Computed values

formula & space group & theory & mean electron effective mass [electron masses] \\
\hline
CdSiSb2 & I-42d & HSE12 & 0.06 \\